[HSE06 hybrid DFT] MnCo₃Ga₄ (P4/mmm), (110) face, slab thickness = 5.9 Å (remark: doubtful: it includes the strain energy of another functional's geometry): surface energy γ = 0.89 J/m2
[HSE12] MgV₂Rh₃ (P4/mmm), (101) face, slab thickness = 10.9 Å (remark: doubtful: it includes the strain energy of another functional's geometry): surface energy γ = 1.78 J/m2